Calculated properties

According to r²SCAN+rVV10//rev-vdW-DF2, Rh(acac)(CO)$_{2}$* → Rh(CH$_{3}$C(O)CHC(CH$_{2}$)O)(CO)$_{2}$* + H* on Rh(211) with a NH precoverage of 7.9 per nm² (1.78 nm² cell, acac: acetylacetonate) (remark: the same calculation in rev-vdW-DF2 missed its lab check on clean surfaces' barriers; the slab's lower magnetic state isn't used; it binds differently on the clean surface) has an energy of the transition state less that on the clean surface, both relative to the gas of 3.44 eV.